hybrid DFT (HSE06) predicts that Rb2Na4Ag2SO3 (Pm) (remark: doubtful: the cell and its end members may not have kept one structure) has an alloy formation enthalpy from the Pnnm parent compounds RbNa2AgO2 and RbNa2AgS2 of 16.34 meV atom⁻¹.